[r²SCAN+rVV10] OH-terminated amorphous SiO2 (4.1 OH nm⁻²), C atom (in a molecule with no bond to the surface; bonded to 2 H and 2 C; 0.9 Å below the adsorbate-free surface's top heavy atom) of intact adsorbed HexSH, surface concentration Γ = 0.69 nm⁻² (remark: one small patch, and a learned potential made the glass; the surface is metastable, as it has a lower form): distance from C to its nearest bonded H neighbour = 1.09 Å, longest C-H bond distance = 1.10 Å, C-C bond distance = 1.52 Å
[r²SCAN+rVV10] bare monoclinic HfO2(-111), C atom (bonded to 3 H and C; 2.3 Å above the adsorbate-free surface's top heavy atom) of intact adsorbed AlEt3, coverage 0.76 per nm²: distance from C to its nearest bonded H neighbour = 1.09 Å, longest C-H bond distance = 1.10 Å, C-C bond distance = 1.54 Å